Task: estimate the ωB97M-V/SMD//B3LYP-D4 result for attack by OH⁻(aq) on the SiON model cluster SiF$_3$-OSi(NH$_2$)$_3$ with rupture of the Si–O bond (3 additional explicit water molecules, 1 M etchant, associative mechanism) (remark: this method missed its lab check; no saddle was found, so a constrained structure stands in for it).
Answer: first transition-state free energy referenced to the reactants at infinite separation (silicon–oxygen bond formation, 25 °C) 39.1 kJ/mol

Q: What does GGA-PBEsol give for Mg/O co-doped Al$_{0.67}$Sc$_{0.33}$N (8.33% Mg on metal sites, 8.33% O on anion sites) constrained to the flat-layered hexagonal geometry (σ = 0, single SQS configuration, Al$_{28}$Sc$_{16}$Mg$_4$N$_{44}$O$_4$) (remark: not checked against measurements)?
A: The lattice parameter a is 3.447 Å and the lattice constant c is 4.296 Å.

Q: What does ωB97M-V/C-PCM//B3LYP-D4 give for the aqueous transformation of the reactants HCl and In(OH)$_2$(OIn(OH)$_2$(H$_2$O))(H$_2$O) into the products InCl(OH)$_2$(H$_2$O) and In(OH)$_3$(H$_2$O) (un-ionized molecules at 1 M in pure water, without explicit solvation) (remark: checked against only a few measurements)?
A: The Gibbs free energy of reaction at 25 °C is -49.1 kJ/mol.

Q: What does r2SCAN+rVV10 give for a surface Cl atom (bonded to Si of the adsorbate; 2.8 Å above the adsorbate-free surface's top heavy atom) beside reacted SiH2I2 (split into ClH2ISi (with Cl from the slab, with no bond to the surface) and I (on Si)) on (2×1)-reconstructed Si(100) surface with each dimer atom capped by one Cl (adsorbed at a surface density of 0.85 × 10¹⁴ per cm²) (remark: other products may be lower)?
A: The bond length between surface Cl and adsorbate Si is 2.04 Å.

Q: What does optB86b-vdW on r2SCAN geometries give for tungsten at an interstitial site in AlTiN$_2$ in I4$_1$/amd, No. 141 (ordered phase of the alloy) (remark: not checked against measurements; it pushes an atom of Al off its site)?
A: The impurity formation energy of W with μ_W = E$_{bulk}$(W) is 10.02 eV.

Q: What does HSE give for a niobium dopant on a gallium site in monoclinic Ga$_2$O$_3$ (q = +2 defect at the Ga(oct) position)?
A: The Nb self-force constant along the softest principal axis is 25.6 eV/Å², the Nb self-force constant in the principal direction of intermediate stiffness is 29.4 eV/Å² and the largest eigenvalue of the on-site force-constant matrix of Nb is 35.7 eV/Å².

Task: estimate the HSE06 on r2SCAN geometries result for zinc interstitial in hydrogenated SiCN glass, 39 at.% hydrogen (charge state +1, E$_F$ at midgap, averaged over the lowest-energy site of each cell) (remark: not checked against measurements; the glass is a bond-switching model).
Answer: solution energy relative to a free Zn atom 0.98 eV

Task: estimate the PBE0-D3(BJ)//ωB97X-D3(BJ) result for gas-phase Ir(CO)$_3$⁺ production via e⁻ + Ir(CO)$_4$ → Ir(CO)$_3$⁺ + CO + 2e⁻ (remark: not checked against measurements).
Answer: thermochemical onset at 0 K 9.34 eV